Simulation summary

antipolar orthorhombic (Pbca) ZrO2 with N on 1.56% of the anion sites and Cl on 1.56% of the anion sites, stress-free, Zr32O62NCl cell by DFT (LDA) (remark: not checked against measurements) → calculated band gap (counting any defect levels) 3.5 eV
Y-doped antipolar orthorhombic Pbca Hf₀.₅Zr₀.₅O₂ with 12.5% Y on the cation sites and 3.12% charge-compensating O vacancies on the O sites, clamped to the polar phase's (111) plane at +2% biaxial strain, in its own lowest orientation, one quasi-random Hf14Zr14Y4O62 cell by DFT (r2SCAN) (remark: not checked against measurements) → calculated band gap (counting any defect levels) 4.3 eV
Mg-doped antipolar orthorhombic Pbca HfO₂ with 6.25% Mg on the cation sites and 3.12% charge-compensating O vacancies on the O sites, clamped to the polar phase's (111) plane at 0% biaxial strain, in its own lowest orientation, one quasi-random Hf30Mg2O62 cell by DFT (PBEsol) (remark: not checked against measurements) → calculated band gap (counting any defect levels) 4.0 eV
a bilayer of GaSe-type GaInS2 (S-In-Ga-S from the bottom) on ZrS2 in AbC AccA stacking, sites lettered from the bottom, anions in capitals, strained to a common lattice by HSE06 on r2SCAN+rVV10 geometries (remark: not checked against measurements) → calculated band gap 1.9 eV
(Y, Ta):Hf₀.₅Zr₀.₅O₂, antipolar orthorhombic Pbca, Y/(all cations) = 6.25%, Ta/(all cations) = 6.25%, clamped to the polar phase's (001) plane at +2% biaxial strain, in its own lowest orientation, one quasi-random Hf14Zr14Y2Ta2O64 cell by HSE06 on r2SCAN+rVV10 geometries (remark: not checked against measurements) → calculated band gap (counting any defect levels) 5.2 eV
cubic zinc-blende Zn₀.₆₇Mg₀.₃₃O with Zr substituted on 4.17% of the cation sites and 4.17% of the cation sites left vacant for charge compensation, stress-free, one quasi-random Zn28Mg16Zr2O48 cell by r2SCAN+rVV10 (remark: the same calculation in HSE06 missed its lab check) → calculated band gap (counting any defect levels) 1.7 eV
erbium-doped ZrO₂ in the polar Pca2_1 phase, Er on 6.25% of cation sites with compensating V_O on 1.56% of O sites, (111) film at 0% biaxial strain, one quasi-random Zr30Er2O63 cell, uniform polarization reversal with the polar and spacer layers swapping roles by HSE06 on r2SCAN+rVV10 geometries (remark: 4f levels left out) → calculated band gap (at the transition state) 5.1 eV
polar orthorhombic (Pca21) Hf0.5Zr0.5O2 with Sc on 6.25% of the cation sites and H on 3.12% of the anion sites, stress-free, one quasi-random Hf15Zr15Sc2O62H2 cell, uniform polarization reversal with oxygen crossing the cation planes, through Pbcm by HSE06 on r2SCAN+rVV10 geometries → calculated band gap (at the transition state) 5.7 eV
AlN in the flat-layer P6_3/mmc-type hexagonal structure (planarity imposed), with Ca on 16.7% and Hf on 16.7% of cation sites, clamped to the wurtzite phase's (0001) plane at +1% biaxial strain, one quasi-random Al32Ca8Hf8N48 cell by HSE06 on r2SCAN+rVV10 geometries (remark: this method missed its lab check) → calculated band gap (counting any defect levels) 1.9 eV
scandium-doped HfO₂ in the polar Pca2_1 phase, Sc on 12.5% of cation sites with compensating V_O on 3.12% of O sites, (111) film at +2% biaxial strain, one quasi-random Hf28Sc4O62 cell, lowest unconstrained path found for polarization reversal in 32 formula units by HSE06 on r2SCAN+rVV10 geometries → calculated band gap (at the transition state) 5.4 eV
NbOI₂-type phase of monolayer NbOI₂, at +4% strain along the metal-oxygen chain axis with the other axis held, relaxed from a polar start by HSE06 on r2SCAN+rVV10 geometries (remark: not checked against measurements) → calculated band gap 2.1 eV
polar Pca2₁ phase of HfO₂ with 3.12 cat.% Al and H on 1.56% of anion sites, stress-free, one quasi-random Hf31AlO63H cell, uniform polarization reversal with the polar and spacer layers swapping roles by HSE06 on r2SCAN+rVV10 geometries (remark: another path to the same state is lower) → calculated band gap (at the transition state) 6.2 eV